DFT results

Formula, Method, Remark, Thermodynamic threshold (T = 0 K) [eV]
gas-phase dissociative ionization e⁻ + WCl5(SMe2) → WCl4(SMe2)⁺ + Cl + 2 e⁻, r2SCAN-D4//ωB97X-D3(BJ), not checked against measurements, 10.10
the gas-phase dissociative electron attachment e⁻ + TaH2F3 → TaH2F2⁻ + F, PBE0-D3(BJ)//ωB97X-D3(BJ), not checked against measurements; a ground state's spin is unsure, 5.08
the gas-phase dissociative electron attachment e⁻ + Sn(SiCl3)Cl3 → Sn(SiCl3)Cl2 + Cl⁻, r2SCAN-D4//ωB97X-D3(BJ), not checked against measurements, -0.02
the gas-phase ion-pair formation e⁻ + GeCl2(CO) → GeCl(CO)⁺ + Cl⁻ + e⁻, CCSD(T)//ωB97X-D3(BJ), not checked against measurements, 7.50
reaction RhCl₂(NH₂)(g) + e⁻ → RhCl(NH₂)⁺(g) + Cl(g) + 2e⁻, CCSD(T)//ωB97X-D3(BJ), not checked against measurements; some of this molecule's thresholds have a large triples correction; a ground state's spin is unsure, 11.65
gas-phase ion-pair dissociation e⁻ + InH₃(PH₃) → InH₂(PH₃)⁺ + H⁻ + e⁻, ωB97M-V//ωB97X-D3(BJ), not checked against measurements, 8.18
cleavage of the GeH₂–vinyl bond upon electron attachment to the isolated molecule to give GeH₂ and the C₂H₃⁻ anion, ωB97M-V//ωB97X-D3(BJ), not checked against measurements, 1.79
gas-phase dissociative electron attachment e⁻ + Ti(NCO)(OMe)3 → Ti(OMe)3⁻ + NCO, r2SCAN-D4//ωB97X-D3(BJ), not checked against measurements, 4.57